GaBNAs (space group P-6m2) was studied in r²SCAN+D3(BJ), where its calculated Eg equals 0.3 eV.

Within HSE06, RbCs3Br4 (space group No. 65) (+3% uniaxial strain along [001], other dimensions held) is found to have a calculated Eg of 5.3 eV.

HfScLaBaO6 (space group No. 146) was studied in HSE06, where its calculated Eg equals 5.8 eV.

Within HISS+SOC, Y3AsTe2 (space group No. 164) (+1.5% biaxial strain in the (0001) plane) is found to have a calculated Eg of 0.0 eV.

Within TPSSh, CuPt-ordered Ga2PAs (space group R3m) (+1% biaxial strain in the (0001) plane, other dimensions held) is found to have a calculated Eg of 1.6 eV. As measured, unstrained GaP0.5As0.5 (alloy, F-43m) has a band gap of 2.05 eV.

PbAuNi2 (space group No. 123) was studied in r2SCAN, where its calculated Eg equals 0.0 eV.

Zn2GeSiN4 (space group No. 121) (-2% uniaxial strain along [001]) was studied in GW (G0W0@r²SCAN), where its calculated Eg equals 3.4 eV.

Within BLYP, MgHg3Se2Te2 (space group No. 160) is found to have a calculated Eg of 0.0 eV.

Within HSE06, Cu2AuAg5 (space group No. 139) is found to have a calculated Eg of 0.0 eV.

Within LDA, Ca3SeTe2 (space group P-3m1) is found to have a calculated Eg of 1.4 eV.

Within HSE06+D3(BJ), Nb2O2IBr3 (space group No. 1) (+3% uniaxial strain along [010], other dimensions held) is found to have a calculated Eg of 1.7 eV.

CsAuC2 (space group P42/mmc) was studied in LDA, where its calculated Eg equals 1.8 eV.

SrIn2O4 (space group Fd-3m) was studied in HSE06, where its calculated Eg equals 3.3 eV. Measurements on SrIn2O4 (tunnel structure, Pnma) find a band gap of 3.6 eV.

inverse Heusler CoFe2Si (space group No. 216) (+0.75% biaxial strain in the (001) plane) was studied in HISS, where its calculated Eg equals 0.0 eV.

Ag2ScLaF8 (space group No. 139) was studied in HSE06, where its calculated Eg equals 4.8 eV.

Cd2Ca3As4 (space group No. 12) (on the lattice of Ca3Cd2P4) was studied in HSE06, where its calculated Eg equals 0.0 eV.

VKI3 (space group No. 194) was studied in PBEsol (remark: not the ground state), where its calculated Eg equals 0.3 eV.

SnAg2BaS2Se2 (space group No. 5) (+2% biaxial strain in the (001) plane, other dimensions held) was studied in PBEsol, where its calculated Eg equals 0.2 eV.

rubidium hydroselenide (space group No. 11) was studied in HSE06, where its calculated Eg equals 3.6 eV.

Within TPSSh, AlN (space group Fm-3m) (+2.4% shear strain between [110] and [001]) is found to have a calculated Eg of 5.5 eV. As measured, unstrained AlN (phase not stated) has a band gap of 6.2 eV (extrapolated to 0 K, Varshni fit).

Zn3Ca2S4Se (space group No. 119) was studied in PBE0, where its calculated Eg equals 3.7 eV.

Al4FeNi3 (space group No. 123) was studied in HSE06, where its calculated Eg equals 0.0 eV.

Within HSE06, GaIn3As3Sb (space group No. 160) is found to have a calculated Eg of 0.3 eV.

Within HISS, GaV2C MAX phase is found to have a calculated Eg of 0.0 eV.